Computed values

At the PBEsol level, HfTa3Si2C6 (P3m1) shows an energy of formation of 0.02 eV per atom.
According to PBEsol, Cd1 Se4 Sn3 (#166) (R3m-ordered, unlike-pair fraction 25%) has an energy of formation of -0.45 eV per atom.
According to r2SCAN+D3(BJ), I1 Nd1 O1 (#129) has an energy of formation of -3.12 eV per atom.
According to mBEEF, Ag3 Se4 Te1 (#74) (remark: doubtful: it includes the strain energy of another functional's geometry) has an energy of formation of 0.01 eV per atom.
According to LDA, C₂H₆ISb (#61) (remark: doubtful: it includes the strain energy of another functional's geometry) has an energy of formation of -0.20 eV per atom.
According to LDA, In4SbAs3Sn4S4 (R3m) (remark: doubtful: it includes the strain energy of another functional's geometry) has an energy of formation of -0.27 eV per atom.
At the HSE06 level, In3GaAl3P7 (R3m) shows an energy of formation of -0.49 eV per atom.
According to PBEsol, Al2 Ca1 Te4 (#97) has an energy of formation of -0.74 eV per atom.
According to r2SCAN, Ga3Al2N2Sb3 (Cm) has an energy of formation of -0.18 eV per atom.
According to PBEsol, Ru1 Ta6 W5 (#71) has an energy of formation of -0.17 eV per atom.
According to rVV10, C14H4O12 (P-1) has an energy of formation of -0.27 eV per atom.
According to r2SCAN, PbMoF6 (P312) has an energy of formation of -2.65 eV per atom.
At the r2SCAN level, B1 In1 Ir3 (#166) shows an energy of formation of -0.21 eV per atom.
According to RPA@r2SCAN, RbKO6 (C2/m) has an energy of formation of -0.69 eV per atom.
At the LDA level, Al3 Ge2 Mn3 Si1 (#38) (remark: doubtful: it includes the strain energy of another functional's geometry) shows an energy of formation of -0.31 eV per atom.
At the r2SCAN level, HfZr2N (Cmc21) shows an energy of formation of -1.07 eV per atom.
According to MACE-MPA-0 (machine-learned potential), Co1 Cr6 Nb2 Ni1 Ti2 (#10) has an energy of formation of -0.13 eV per atom.
According to rev-vdW-DF2, Cl1 Sc1 Se1 (#59) has an energy of formation of -1.99 eV per atom.
According to MACE-MPA-0 (machine-learned potential), Ba4 O5 Pb1 (#87) has an energy of formation of -2.30 eV per atom.
At the HSE06 level, LaCuSe2 (P63/mmc) shows an energy of formation of -1.45 eV per atom.
According to PBEsol, AgZn5 (Cmmm) has an energy of formation of 0.00 eV per atom.
At the PET-MAD-S 1.6 (machine-learned potential) level, Al1 C4 Hf1 Ta2 (#1) (P1-ordered, unlike-pair fraction 50%) shows an energy of formation of -0.62 eV per atom.
At the HSE06 level, TiRu6Ge6 (P6/mmm) (remark: doubtful: it includes the strain energy of another functional's geometry) shows an energy of formation of -0.28 eV per atom.
At the r2SCAN+SOC level, Au4 Ge1 (#87) shows an energy of formation of 0.11 eV per atom.